First-principles data

At the r2SCAN+D3(BJ) level, HRhTe2 [Pmn21] shows a minimum optical phonon frequency ω_min at the Γ point (imaginary modes negative) of 37.01 cm^-1.
According to SOGGA11, GeSe2 [#136] has a calculated band gap E_g of 0.00 eV. In the lab, GeSe2 (amorphous, glass) shows an optical gap of 2.24 eV (approximate).